{"formula": "one monolayer of SiGeS₂ in the SnS structure type, oriented with Si,S above and Ge,S below", "case": "geometry optimization started from a polar phase", "xc": "LDA", "remark": "not checked against measurements; the polarization's branch is taken from another method; another form is lower than the polar one", "in-plane dipole moment per unit area (2D polarization) [pC/m]": 554, "Z_eff per metal atom over its polar displacement [e]": 4.6}
{"formula": "an SnS-type monolayer of SnSiSSe (Si and S above, Sn and Se below)", "case": "relaxed from a polar start", "xc": "PBEsol", "remark": "not checked against measurements; the polarization's branch is taken from another method; another form is lower than the polar one", "in-plane dipole moment per unit area (2D polarization) [pC/m]": 477, "Z_eff per metal atom over its polar displacement [e]": 4.3}